First-principles data

Crystal & Space group & System & Method & Remark & Local spin population from Voronoi analysis [electrons] \\
\hline
diamond cubic Si & Fd-3m, #227 & substitutional Zn (Zn_Si), charge 0, spin 1, about C3v symmetry, nucleus: Zn with 4 Si at 2.34 to 2.45 Å, part of the defect and with the most spin & PBEsol on HSE06 geometries & the ground state is unsure; sensitive to the k-mesh & 0.173 \\